{"formula": "bare p(2x2) Ge(100) slab with buckled Ge–Ge dimers", "case": "band of the rock of CH3 bonded to C (mixed with the skeletal bend at N bonded to two C and Hf; skeletal bend at Hf bonded to two Ge and three N; the 3rd highest in wavenumber of 3 such; one mode per cell) at the reacting site after the step Hf(NEtMe)4 → Hf(NEtMe)3* + NEtMe*, 1.3 nm² cell", "xc": "r2SCAN+rVV10", "remark": "not checked against measurements; the product may have lower forms", "integrated IR absorption intensity per cell, polarised along the surface normal [km/mol]": 5.2}
{"formula": "wurtzite AlN", "sg": "P63mc", "case": "Si on Al's site next to a vacancy of N, charge -3, spin 1/2, about Cs symmetry, nucleus: Al with 3 N at 1.91 to 1.93 Å and 1 Si at 2.35 Å, 2.35 Å from the atom with the most spin", "xc": "HSE06", "e²qQ/h of ²⁷Al [MHz]": -6.23, "η": 0.20, "spin density integrated over the atom's Voronoi cell [electrons]": 0.029, "s-projected spin magnetization within the atom's PAW sphere [electrons]": -0.003, "p-orbital spin population in the atom's PAW sphere [electrons]": -0.002, "d-orbital spin population in the atom's PAW sphere [electrons]": 0.005}
{"formula": "wurtzite AlN doped with Y (25% of all cation sites), with the dopants restricted to alternating c-planes", "case": "stress-free, Al36Y12N48 cell, uniform polarization reversal through the layered hexagonal structure", "xc": "r2SCAN+rVV10", "volume per cation at the transition state [Å³]": 23.54, "c/a at the transition state": 1.203, "calculated VBM–CBM gap (at the transition state) [eV]": 2.1}
{"formula": "ordered Hf₀.₅Zr₀.₅O₂", "sg": "Pc", "case": "hydrogen-tungsten pair (Hᵢ–W_Hf), net spin 1 μB at charge 0 and 2 μB at charge -1, in a metastable form at charge 0", "xc": "DD-r2SCAN", "offset ΔQ of the potential energy curve minima for charge states 0 and -1 [amu^½ Å]": 2.19, "maximum displacement of any atom between the q = 0 and q = -1 geometries [Å]": 0.13}
{"formula": "TiO₂(001) (anatase, hydroxylated, terminal OH at 4.7 nm⁻²)", "case": "surface O atom (bonded to Ti, and to Ti of the adsorbate; accepting an H bond from O; 0.1 Å above the adsorbate-free surface's top heavy atom) beside the adsorbed product of the step O-Ti(NMe2)3* + O3 → O-Ti(NMe2)2(NMeCH2-OOOH)* (earlier: Ti(NMe2)4 binds at O-H and loses NMe2 as HNMe2), coverage 0.78 per nm²", "xc": "HSE06 ΔSCF on r2SCAN+rVV10 geometries", "remark": "its lab check passed, but had no case like this; the real surface's full reconstruction is left out; the product may have lower forms", "EB(O 1s) (adsorbate-free surface E_vac = 0, calibrated to one experimental line) [eV]": 535.64, "ΔBE(O 1s) vs. the substrate peak [eV]": -0.12}
{"formula": "Ti₂AlN", "sg": "P6₃/mmc", "case": "sodium interstitial defect", "xc": "optB86b-vdW on r2SCAN geometries", "remark": "not checked against measurements", "solution energy of Na relative to bulk Na [eV]": 4.76}
{"formula": "non-crystalline In–Ga–Zn oxide with [In]:[Ga]:[Zn] = 3:2:1", "case": "Zn atom (bonded to 5 O; 3.86 Å from the defect) at an O vacancy (charge +2; the missing O was bonded to 1 In and 2 Ga; nearest metals Ga at 1.7 Å, In at 2.4 Å, Ga at 2.9 Å, Ga at 3.0 Å and In at 3.4 Å)", "xc": "r2SCAN", "remark": "not checked against measurements; a learned potential made the glass; includes a lasting rearrangement of the glass; without the cell's charged background, about 0.2 eV higher per unit of positive charge; with the core hole its sign may differ", "initial-state chemical shift of the Zn 1s binding energy from its mean in the defect-free film [eV]": 0.21, "initial-state Zn 1s core-level binding energy shift relative to the same atom in the defect-free structure [eV]": 0.30}
{"formula": "bare InAs(110)", "case": "etch step *InCl2 + Cl2(g) → *InCl2-Cl + Cl (on 1 As) (Cl2 splitting its Cl-Cl bond; once the site has reacted with 2 Cl2), 1.57 nm² cell", "xc": "HSE06-D3(BJ)//r2SCAN+rVV10", "remark": "not checked against measurements; other bonds change too; the product isn't quite the equation's", "product energy with respect to the separated reactants [eV]": -1.96}
{"formula": "the reaction Ir(C2H4)2(Cp)* → Ir(C2H4)(Cp)* + C2H4* on Ir(211) precovered with 7.7 CO per nm²", "case": "1.82 nm² cell", "xc": "rev-vdW-DF2", "remark": "this method missed its lab check on clean surfaces' barriers; the clean surface was searched harder than the layer; it binds differently on the clean surface; the clean surface's value is doubtful", "TS energy shift, covered minus clean surface, gas-referenced [eV]": 2.97}
{"formula": "gold at the coincidence-lattice interface of copper (111) with the nitrogen-terminated (0001) face of WC-type TaN", "case": "one solute atom per 0.66 nm², matched at 4:3 surface cells, rotated by 30°, TaN strained by -0.6% and -0.6%", "xc": "RPBE", "remark": "the same calculation in r2SCAN missed its lab check; an idealized interface, with no sites tried inside the TaN; the fracture surfaces are metastable", "Rice-Wang strengthening energy per solute atom (positive = strengthening, negative = embrittling), solute remaining on the TaN surface [eV]": -0.53}
{"formula": "amorphous Ga-Zn-O with Ga:Zn = 5:1", "case": "O atom (bonded to 2 Ga and 1 Zn at 1.86 to 2.01 Å), defect-free, quenched sample 8", "xc": "HSE06 on r2SCAN geometries", "remark": "such values missed their lab check; a learned potential made the glass; the sign means little, as η is near 1", "NQCC C_Q for ¹⁷O [MHz]": 4.69}
{"formula": "aqueous-phase silicon–nitrogen bond scission by two HF in silicon nitride modeled as the Si(NH₂)F₂-N(SiH₃)₂ cluster", "case": "3 further explicit waters, etchant at 1 mol/L, its parts already together, associative path", "xc": "r2SCAN-D4/SMD//B3LYP-D4", "remark": "this method missed its lab check; rough, as its top isn't a saddle; ωB97M-V's Si-N barriers are far below those from measured etch rates", "free energy of activation ΔG_act (25 °C, max. rise from reactants or any prior minimum) [kJ/mol]": 32.9, "base-10 logarithm of the per-bond Eyring rate in s⁻¹ at 25 °C and a pre-associated etchant concentration of 1 mol L⁻¹": 7.0}
{"formula": "RhCp adsorbed on Rh(100)", "xc": "r2SCAN+rVV10//rev-vdW-DF2", "remark": "the same calculation in rev-vdW-DF2 missed its lab check", "ΔEf (vs. Rh(s), CH₄(g), H₂(g)) [eV]": 4.91}
{"formula": "amorphous HfO₂ bearing 6.7 fluorine atoms per square nanometer", "case": "C atom (bonded to H and 2 C; one of 3 alike) of intact adsorbed pyridine, coverage 0.84 per nm²", "xc": "PBEsol ΔSCF on r2SCAN+rVV10 geometries", "remark": "not checked against measurements; one small patch, and a learned potential made the glass; the surface is metastable, as it has a lower form", "core-level C 1s binding-energy shift relative to C bonded to H and 2 C in gaseous pyridine, a mean over 3 such atoms [eV]": 0.01}
{"formula": "interstitial fluorine just below the palladium (111) surface", "case": "the most weakly bound atom of an adsorbed layer of 10.1 F atoms/nm² (6 per cell), with the others left on the surface, most stable site up to 2.15 Å deep", "xc": "r2SCAN+rVV10 on rescaled rev-vdW-DF2 geometries", "remark": "the same calculation in rev-vdW-DF2 missed its lab check on pure metals; a host atom moved far off its site; metastable, as a structure with a displaced host atom lies lower; reference state: metastable, as a structure with a displaced host atom lies lower", "E − E(F on surface) [eV]": 0.32}
{"formula": "interstitial H in amorphous In-Mg oxide (In:Mg = 5:1)", "case": "145-atom sample no. 4", "xc": "DD-PBE0", "remark": "a learned potential made the glass; the activation energy is too high, to judge by measurements on In-Ga-Zn oxides", "macroscopic migration barrier, highest saddle on the easiest long-range path minus deepest-site energy, q = +1 [eV]": 1.10}